| Compound | Case | Method | Remark | Energy barrier measured from the isolated adsorbed reactants [eV] |
|---|---|---|---|---|
| reaction Rh(hfac)(CO)2* + O* → Rh(hfac)(CO)* + CO2* on Rh(211) precovered with 5.6 O per nm² | 1.78 nm² cell, hfac: hexafluoroacetylacetonate | optB88-vdW//rev-vdW-DF2 | the same calculation in rev-vdW-DF2 missed its lab check on clean surfaces' barriers; the layer rearranges into a higher form than its reference, and a lower one may exist; the barrier may be too high, as the path starts above the reactants' lowest state; the barrier may be too low, as DFT didn't follow the whole path | 1.64 |
| surface step Ru(CO)$_5$* + O* → Ru(CO)$_4$* + CO$_2$* on an Ru(0001) slab carrying 10.1 preadsorbed O atoms per nm² | supercell area of 1.59 nm² | RPBE//rev-vdW-DF2 | an adsorbed state may be short-lived; the path may rise further; only an estimate, as no saddle converged | 2.04 |